Simulation summary

crystal; space group; theory; result
ordered Mg₀.₅Zn₀.₅Ag; No. 123; r2SCAN; "number of electrons in occupied 4d states per Ag atom 9.9; barycentre of the filled part of the Ag 4d band referenced to the Fermi energy -5.40 eV; number of electrons in occupied 3d states per Zn atom 10; barycentre of the filled part of the Zn 3d band referenced to the Fermi energy -7.68 eV"
YbRhIn₅; No. 123; r2SCAN; "number of electrons in occupied 5d states per Yb atom 2.3; barycentre of the filled part of the Yb 5d band referenced to the Fermi energy -3.08 eV; number of electrons in occupied 4f states per Yb atom 13.7; barycentre of the filled part of the Yb 4f band referenced to the Fermi energy -0.49 eV; number of electrons in occupied 4d states per Rh atom 8.5; barycentre of the filled part of the Rh 4d band referenced to the Fermi energy -2.44 eV"
Fr2RbLuF6; Fm-3m; r2SCAN; "number of electrons in occupied 2p states per F atom 5.7; normalized first moment of the occupied F 2p projected density of states about the VBM -1.88 eV"
LaPd₂Zn₂; No. 139; r2SCAN; "number of electrons in occupied 5d states per La atom 2.2; barycentre of the filled part of the La 5d band referenced to the Fermi energy -2.44 eV; number of electrons in occupied 4f states per La atom 0.2; barycentre of the filled part of the La 4f band referenced to the Fermi energy -2.10 eV; number of electrons in occupied 4d states per Pd atom 9.4; barycentre of the filled part of the Pd 4d band referenced to the Fermi energy -3.32 eV"